Cu replacing Ir at the coincidence interface of IrAl(110) with O-terminated α-quartz SiO2(0001), one solute atom per 1.27 nm², with SiO2 strained 1.4% and -0.6% to fit a 10:6 surface-cell match at 0° rotation | RPBE (remark: not checked against measurements; an idealized interface, with no sites tried inside the SiO2; the partner has distorted) | segregation energy from a substitutional site in bulk IrAl (negative if bound) (most stable site) -1.98 eV